{"formula": "V2Sc2O7", "sg": "P-1", "xc": "r2SCAN+U", "formation energy [eV/atom]": -3.13}
{"formula": "C8H16Au2N8Zn", "sg": "C2/m", "xc": "r2SCAN+rVV10", "elastic constant (C44) [GPa]": 2.1, "elastic constant (C55) [GPa]": 7.5, "elastic constant (C66) [GPa]": 1.9, "elastic constant (C15) [GPa]": 6.8, "elastic constant (C25) [GPa]": -4.7, "elastic constant (C35) [GPa]": -3.9}
{"formula": "AuCu3Sr4", "sg": "Pmm2", "xc": "r²SCAN", "elastic constant (C44) [GPa]": 21.7, "elastic constant (C55) [GPa]": 21.0, "elastic constant (C66) [GPa]": 17.5}
{"formula": "Al3IrRhNiZr3", "sg": "P-6", "xc": "r²SCAN", "wavelength (dip in reflectance) [nm]": 620, "reflectance (dip in reflectance) [%]": 54}
{"formula": "IrY5Ge2", "sg": "Pnma", "xc": "r²SCAN", "volume [Å³/atom]": 25.0}
{"formula": "Ca2Fe2CP2", "sg": "C2/m", "xc": "r²SCAN", "elastic constant (C44) [GPa]": 52.8, "elastic constant (C55) [GPa]": 49.4, "elastic constant (C66) [GPa]": 50.0, "elastic constant (C15) [GPa]": -4.9, "elastic constant (C25) [GPa]": 16.4, "elastic constant (C35) [GPa]": -20.4}
{"formula": "SnZrCo2", "sg": "P63/mmc", "xc": "r²SCAN", "formation energy [eV/atom]": -0.31}
{"formula": "AlPtNaO4", "sg": "Imma", "xc": "r2SCAN shifted to the HSE06 gap", "refractive index at long wavelengths": 2.09, "electronic permittivity": 4.35, "refractive index at 589 nm": 2.15, "birefringence at long wavelengths": 0.275, "birefringence at 589 nm": 0.313, "Abbe number": 22}
{"formula": "Sr2Ge2Si", "sg": "C2/m", "xc": "r²SCAN", "wavelength (dip in reflectance) [nm]": 700, "reflectance (dip in reflectance) [%]": 37}
{"formula": "Au6MgSb", "sg": "P4/mmm", "xc": "r²SCAN", "electrons per atom (filled shells, Au 5d)": 9.8, "band centre from the Fermi level (filled shells, Au 5d) [eV]": -4.54, "electrons per atom (filled shells, Sb 5s)": 1.9, "band centre from the Fermi level (filled shells, Sb 5s) [eV]": -9.30, "electrons per atom (filled shells, Sb 5p)": 3.6, "band centre from the Fermi level (filled shells, Sb 5p) [eV]": -3.79}
{"formula": "TaMn2Se6", "sg": "C2/m", "xc": "r2SCAN+rVV10", "magnetisation [T]": 0.40, "spin polarisation at Fermi level [%]": 73}
{"formula": "Ru2GeAs", "sg": "Pmc21", "xc": "r²SCAN", "reflectance (450 nm) [%]": 46, "reflectance (550 nm) [%]": 48, "reflectance (633 nm) [%]": 49, "reflectance (650 nm) [%]": 49}
{"formula": "NiFr2I5", "sg": "I4mm", "xc": "r2SCAN+U+rVV10", "magnetisation [T]": 0.032}
{"formula": "ZnRh5Ca2As2", "sg": "P4/mbm", "xc": "r²SCAN", "quadrupole coupling size (As) [MHz]": 11.7, "highest NQR line (As) [MHz]": 5.98}
{"formula": "Fe4ThAs12", "sg": "Im-3", "xc": "r²SCAN", "nearest neighbours (Fe–As) [Å]": 2.34, "nearest neighbours (Th–As) [Å]": 3.12}
{"formula": "AuAg2La3", "sg": "Cmmm", "xc": "r²SCAN", "bulk modulus [GPa]": 60}
{"formula": "In4Zn2La3", "sg": "C2/m", "xc": "r²SCAN", "elastic constant (C44) [GPa]": 41.1, "elastic constant (C55) [GPa]": 21.3, "elastic constant (C66) [GPa]": 50.9, "elastic constant (C15) [GPa]": -5.3, "elastic constant (C25) [GPa]": 0.3, "elastic constant (C35) [GPa]": -18.0}
{"formula": "BaSr2Al2Sb4", "sg": "C2/m", "xc": "r2SCAN+rVV10", "band centre from the Fermi level (filled shells, Sb 5p) [eV]": -2.45}
{"formula": "SrCuNi2F8", "sg": "Cmmm", "xc": "r2SCAN+U", "nearest neighbours (Cu–F) [Å]": 1.93, "nearest neighbours (Ni–F) [Å]": 2.00, "nearest neighbours (Sr–F) [Å]": 2.34}
{"formula": "Cr2PO4I", "sg": "P21/c", "xc": "r2SCAN+U", "electrons per atom (filled shells, I 5p)": 5.5, "band centre from the valence band top (filled shells, I 5p) [eV]": -2.44}
{"formula": "FeMg3O4", "sg": "P-1", "xc": "r2SCAN+U", "volume [Å³/atom]": 9.6}
{"formula": "Y4Ru3Ag", "sg": "P4/mmm", "xc": "r²SCAN", "absorption of a small sphere in water (400 to 700 nm) [μm²/μm³]": 19, "absorption of a small sphere in water (700 to 1350 nm) [μm²/μm³]": 5.9}
{"formula": "calcium tellurite", "sg": "P21/c", "xc": "r2SCAN shifted to the HSE06 gap", "refractive index at 589 nm (nearly perpendicular to the bc plane)": 1.84, "refractive index at 589 nm (at 7° from c)": 1.90, "refractive index at 589 nm (along b)": 1.93}
{"formula": "AgRh2Si", "sg": "P4/mmm", "xc": "r²SCAN", "formation energy [eV/atom]": -0.48}
{"formula": "Ga2InAu2", "sg": "P63/mmc", "xc": "r²SCAN", "electrons per atom (filled shells, Ga 4s)": 1.3, "band centre from the Fermi level (filled shells, Ga 4s) [eV]": -6.22, "electrons per atom (filled shells, Ga 4p)": 2.0, "band centre from the Fermi level (filled shells, Ga 4p) [eV]": -3.80}
{"formula": "K4PoSe", "sg": "P4/mmm", "xc": "r2SCAN shifted to the HSE06 gap + spin-orbit coupling", "calculated onset above band gap [eV]": 0.22, "onset of direct absorption at 10 per μm [eV]": 3.09, "direct absorption at 589 nm [per μm]": 1.0, "efficiency of an ideal solar cell 0.5 μm thick by direct absorption [%]": 19.9}
{"formula": "GaNaGeTe3", "sg": "Cmcm", "xc": "r2SCAN+rVV10", "formation energy [eV/atom]": -0.45}
{"formula": "HfAg3RbS4", "sg": "P-43m", "xc": "r2SCAN+rVV10", "electron density of states mass [m_e]": 0.34, "effective density of conduction states at 300 K [per cm³]": 5e+18, "distance to the next conduction band [eV]": 1.38, "hole mass [m_e]": 0.93, "hole density of states mass [m_e]": 2.3, "effective density of valence states at 300 K [per cm³]": 8.7e+19}
{"formula": "AlFe5Sc2B2", "sg": "P4/mbm", "xc": "r²SCAN", "electrons per atom (filled shells, Sc 3d)": 2.0, "band centre from the Fermi level (filled shells, Sc 3d) [eV]": -2.27, "electrons per atom (filled shells, Fe 3d)": 6.8, "band centre from the Fermi level (filled shells, Fe 3d) [eV]": -2.51, "electrons per atom (filled shells, Al 3p)": 2.6, "band centre from the Fermi level (filled shells, Al 3p) [eV]": -3.19}
{"formula": "Ag2HfF8", "sg": "P-3m1", "xc": "r²SCAN", "formation energy [eV/atom]": -2.46}
{"formula": "V2BiLaO8", "sg": "I-4m2", "xc": "HSE06", "calculated band gap [eV]": 4.46}
{"formula": "PdSr2Ba", "sg": "Cmcm", "xc": "r2SCAN+rVV10", "nearest neighbours (Ba–Pd) [Å]": 3.14, "nearest neighbours (Sr–Pd) [Å]": 3.22}